DFT results

Within ωB97M-V/SMD//B3LYP-D4, the aqueous cleavage of the Ge-H bond of Ge(SiH3)(OH)2-H (a cluster model of SiGe) by HF (3 further explicit waters, etchant at 1 mol/L, direct path with no adduct) (remark: this method missed its lab check; a lower path may exist; ωB97M-V's barriers for Ge and SiGe are far above those from measured etch rates) is found to have an activation free energy at 25 °C (largest rise from the reactants or any earlier minimum) of 115.5 kJ mol⁻¹, a log10 of the per-bond transition state theory rate in s⁻¹ at 25 °C in 1 M etchant of -7.4 and a per-bond log_10(k_TST/L mol⁻¹ s⁻¹) at 25 °C in the dilute limit of -7.4. Within DLPNO-CCSD(T)/CBS//B3LYP-D4 plus ωB97M-V/SMD solvation, the aqueous cleavage of the Si-N bond of Si(OH)3-NH2 (a cluster model of silicon nitride) by NH2OH (by its O) (associative alternative to the lowest reaction path identified, at 1 M etchant with 3 more explicit waters) (remark: this method missed its lab check; ωB97M-V's Si-N barriers are far below those from measured etch rates) is found to have an activation free energy at 25 °C (largest rise from the reactants or any earlier minimum) of 68.3 kJ mol⁻¹. Within r2SCAN-D4/SMD//B3LYP-D4, the aqueous Si(OH)F2-OSiH3 + NH2O⁻ reaction (Si–O cleavage, SiO2 cluster model) (with 3 extra explicit water molecules and 1 M etchant, via an associative route) (remark: this method missed its lab check) is found to have an activation free energy at 25 °C (largest rise from the reactants or any earlier minimum) of 66.1 kJ mol⁻¹ and a log10 of the per-bond transition state theory rate in s⁻¹ at 25 °C in 1 M etchant of 1.2. Within LC-ωPBE-D3(BJ)/SMD//B3LYP-D4, the H2O2-induced oxidation in water of the Ga–As linkage in a Ga(OH)2(H2O)–AsH2 cluster representing GaAs (2 extra explicit H2O, [etchant] = 1 M, multistep oxidation pathway) (remark: this method missed its lab check; B3LYP-D4 and ωB97M-V disagree, so the saddle may be misplaced; the metal has fewer neighbors than in many solids, so may react far more easily than its film; the metal may hold too few waters; ωB97M-V's barriers on metals are below measured ones) is found to have an activation free energy at 25 °C (largest rise from the reactants or any earlier minimum) of 125.4 kJ mol⁻¹ and a log10 of the per-bond transition state theory rate in s⁻¹ at 25 °C in 1 M etchant of -9.2. aqueous Si–N hydrolysis of the Si(NH2)2F-NHSiH3 cluster model of SiN_x with water as the attacking species (pure water, 4 explicit water molecules added, via the associative pathway) was studied in ωB97M-V/C-PCM//B3LYP-D4 (remark: this method missed its lab check; ωB97M-V's Si-N barriers are far below those from measured etch rates), where its activation free energy at 25 °C (largest rise from the reactants or any earlier minimum) equals 63.2 kJ mol⁻¹ and its log10 of the per-bond transition state theory rate in s⁻¹ at 25 °C in pure H2O equals 1.7. the Ge(OH)3-SiH3 + CH3C(O)OOH reaction in water (Ge-Si bond oxidation, cluster model of SiGe) (3 extra explicit H2O, [etchant] = 1 M, multistep oxidation pathway) was studied in LC-ωPBE-D3(BJ)/SMD//B3LYP-D4 (remark: this method missed its lab check; ωB97M-V's barriers for Ge and SiGe are far above those from measured etch rates), where its activation free energy at 25 °C (largest rise from the reactants or any earlier minimum) equals 85.4 kJ mol⁻¹ and its log10 of the per-bond transition state theory rate in s⁻¹ at 25 °C in 1 M etchant equals -2.2. Within PBE0-D3(BJ)/SMD//B3LYP-D4, the GeHF2-SiH3 + CH3C(O)OOH reaction in water (Ge-Si bond oxidation, cluster model of SiGe) (3 extra explicit H2O, [etchant] = 1 M, multistep oxidation pathway) (remark: this method missed its lab check; ωB97M-V's barriers for Ge and SiGe are far above those from measured etch rates) is found to have an activation free energy at 25 °C (largest rise from the reactants or any earlier minimum) of 76.3 kJ mol⁻¹ and a log10 of the per-bond transition state theory rate in s⁻¹ at 25 °C in 1 M etchant of -0.6. the acid hydrolysis reaction [PH(O)2–F]⁻(aq) + H3O⁺(aq) (P–F cleavage) (with 3 extra explicit water molecules and 1 M etchant, via an associative route) was studied in PBE0-D3(BJ)/SMD//B3LYP-D4 (remark: this method missed its lab check; probably too high, as the hydronium must stay beside the bond), where its activation free energy at 25 °C (largest rise from the reactants or any earlier minimum) equals 85.7 kJ mol⁻¹ and its log10 of the per-bond transition state theory rate in s⁻¹ at 25 °C in 1 M etchant equals -2.2. the aqueous Si(OSiH3)(OH)2-OSiH3 + OH⁻ reaction (Si–O cleavage, SiO2 cluster model) (with 3 extra explicit water molecules and 1 M etchant, via an associative route) was studied in DLPNO-CCSD(T)/CBS//B3LYP-D4 plus ωB97M-V/SMD solvation (remark: this method missed its lab check), where its activation free energy at 25 °C (largest rise from the reactants or any earlier minimum) equals 58.4 kJ mol⁻¹ and its log10 of the per-bond transition state theory rate in s⁻¹ at 25 °C in 1 M etchant equals 2.6. the attack of OH⁻(aq) that breaks the Sn–O bond of Sn(OH)3-OSi(OH)3 (a cluster representing tin silicate) (hydrolysis reaction, 3 additional explicit waters, etchant concentration 1 mol/L) was studied in LC-ωPBE-D3(BJ)/SMD//B3LYP-D4 (remark: this method missed its lab check; rough, as its top isn't a saddle; the metal has fewer neighbors than in many solids, so may react far more easily than its film; the metal may hold too few waters; ωB97M-V's barriers on metals are below measured ones; forms with a further bridge, which can be much lower, were left out), where its activation free energy at 25 °C (largest rise from the reactants or any earlier minimum) equals 37.2 kJ mol⁻¹ and its log10 of the per-bond transition state theory rate in s⁻¹ at 25 °C in 1 M etchant equals 6.3. the aqueous cleavage of the Si-O bond of SiF3-OSO2OH (a cluster model of SiO2 in sulfuric acid) by HF2⁻ (3 further explicit waters, etchant at 1 mol/L, associative path) was studied in PBE0-D3(BJ)/SMD//B3LYP-D4 (remark: this method missed its lab check), where its activation free energy at 25 °C (largest rise from the reactants or any earlier minimum) equals 23.0 kJ mol⁻¹ and its log10 of the per-bond transition state theory rate in s⁻¹ at 25 °C in 1 M etchant equals 8.8. the aqueous cleavage of the Si-N bond of Si(NH2)2F-NHSiH3 (a cluster model of silicon nitride) by acetic acid (with 3 extra explicit water molecules and 1 M etchant, via an associative route) was studied in PBE0-D3(BJ)/SMD//B3LYP-D4 (remark: this method missed its lab check; probably overstates the barrier, as another protonated group would leave first; ωB97M-V's Si-N barriers are far below those from measured etch rates), where its activation free energy at 25 °C (largest rise from the reactants or any earlier minimum) equals 49.2 kJ mol⁻¹ and its log10 of the per-bond transition state theory rate in s⁻¹ at 25 °C in 1 M etchant equals 4.2. Within r2SCAN-D4/SMD//B3LYP-D4, the aqueous cleavage of the Si-O bond of Si(CH3)3-OSi(OH)3 (a cluster model of a silylated oxide or low-k film) by HF (with 3 extra explicit water molecules and 1 M etchant, via an associative route) (remark: this method missed its lab check) is found to have an activation free energy at 25 °C (largest rise from the reactants or any earlier minimum) of 110.3 kJ mol⁻¹ and a log10 of the per-bond transition state theory rate in s⁻¹ at 25 °C in 1 M etchant of -6.5. the aqueous cleavage of the Si-O bond of Si(CH=CH2)(OH)2-OSiH3 (a cluster model of a low-k film or a silane's monolayer) by water (helped by H3PO4) (with 3 extra explicit water molecules and 1 M etchant, via an associative route) was studied in LC-ωPBE-D3(BJ)/SMD//B3LYP-D4 (remark: this method missed its lab check), where its activation free energy at 25 °C (largest rise from the reactants or any earlier minimum) equals 84.6 kJ mol⁻¹ and its log10 of the per-bond transition state theory rate in s⁻¹ at 25 °C in 1 M etchant equals -2.0. the aqueous cleavage of the Si-Si bond of SiF-Si across the dimer of a nine-atom cage cut from Si(100) and capped with H (a cluster model of silicon) by F⁻ (associative alternative to the lowest reaction path identified, at 1 M etchant with 3 more explicit waters) was studied in LC-ωPBE-D3(BJ)/SMD//B3LYP-D4 (remark: this method missed its lab check; rough, as a constrained structure stands in for a saddle), where its activation free energy at 25 °C (largest rise from the reactants or any earlier minimum) equals 62.5 kJ mol⁻¹. neutral aqueous hydrolysis of In(OH)F(H2O)–OIn(OH)2(H2O) (a cluster mimicking In2O3) at the In–O bond (hydrolytic cleavage in neat water with 3 additional explicit waters) was studied in LC-ωPBE-D3(BJ)/SMD//B3LYP-D4 (remark: this method missed its lab check; the metal has fewer neighbors than in many solids, so may react far more easily than its film; the metal may hold too few waters; ωB97M-V's barriers on metals are below measured ones; forms with a further bridge, which can be much lower, were left out), where its activation free energy at 25 °C (largest rise from the reactants or any earlier minimum) equals 46.7 kJ mol⁻¹ and its log10 of the per-bond transition state theory rate in s⁻¹ at 25 °C in pure H2O equals 4.6.